DFT results

## InGaN2 [P-4m2]
PBE0 results
remark: doubtful: it includes the strain energy of another functional's geometry
formation energy referenced to the F-43m phases of GaN and InN: 51.61 meV atom⁻¹